When the Y–H complex (Y(Ca)–H(i)) in α-CaF2 (net charge 0 e) is calculated with r2SCAN (remark: such values missed their lab check, which had only other elements), the initial-state F 1s binding-energy shift from the perfect crystal (mean over 4 atoms 2.0 Å from the defect's centre) is 0.43 eV, the initial-state Ca 2p binding-energy shift from the perfect crystal (mean over 2 atoms 3.0 Å from the defect's centre) is 0.15 eV, the initial-state F 1s binding-energy shift from the perfect crystal (mean over 4 atoms 3.2 Å from the defect's centre) is 0.20 eV and the initial-state F 1s binding-energy shift from the perfect crystal (mean over 4 atoms 3.4 Å from the defect's centre) is -0.01 eV.